DFT results

## Na2ZnTe2 (Ibam, orthorhombic)
r2SCAN results
magnetic moment per atom: 0.00 μ_B/atom

## CaHfN2 (P4_32_12, tetragonal)
r2SCAN results
magnetic moment per atom: 0.00 μ_B/atom

## CaCrTeO6 (P-31c, trigonal)
r2SCAN+rVV10 results
magnetic moment per atom: 0.00 μ_B/atom

## V2Ga5 (P4/mbm, tetragonal)
r2SCAN results
magnetic moment per atom: 0.00 μ_B/atom

## CdGa2SnAs4 (I-42m)
HSE06+D3 results
magnetic moment per atom: 0.00 μ_B/atom

## Y2Al3 (Immm, orthorhombic)
r2SCAN results
magnetic moment per atom: 0.19 μ_B/atom

## Sc16In15SbS48 (P1)
HSE06+D3 results
magnetic moment per atom: 0.00 μ_B/atom

## RbAlSiO4 (Pna2_1, orthorhombic)
r2SCAN results
magnetic moment per atom: 0.00 μ_B/atom

## CaMnCl4 (I4_1/a, tetragonal)
r2SCAN+U+rVV10 results
magnetic moment per atom: 0.00 μ_B/atom

## Fe5Zn3 (R-3m, rhombohedral)
r2SCAN results
magnetic moment per atom: 1.60 μ_B/atom

## Mn16AsO31 (Fmm2, orthorhombic)
r2SCAN+U results
magnetic moment per atom: 0.52 μ_B/atom

## BaTe3 (P-42_1m, tetragonal)
r2SCANh results
magnetic moment per atom: 0.00 μ_B/atom